First-principles data

SrCaCo4GaB3 [C2, #5] / AM05 (remark: doubtful: it includes the strain energy of another functional's geometry) / SrCaCo4Ga4–SrCaCo4B4 mixing energy (F222 endmembers as reference) 64.54 meV per atom
SrCaCo4Ga3B [C2, #5] / DFT-r2SCAN (remark: doubtful: the cell and its end members may not have kept one structure) / SrCaCo4Ga4–SrCaCo4B4 mixing energy (F222 endmembers as reference) 11.97 meV per atom